Simulation summary

With r2SCAN+rVV10, we obtain for a ferroelectric o-phase (Pca21) Hf₀.₅Zr₀.₅O₂ (001) layer between two grounded W (110) contacts (8 cation planes thick, ordered alloy, at +1% biaxial strain, bcc W strained to fit the film, abrupt single-domain model, polarization counted from cubic fluorite, at the interface that the polarization points away from) (remark: not checked against measurements) a 2D density of Zr(film)···W(electrode) close contacts of 13.6 per nm², a minimum distance between Zr in the film and W in the electrode of 2.94 angstrom and a mean contact distance between the film's zirconium and the electrode's tungsten atoms of 3.41 angstrom.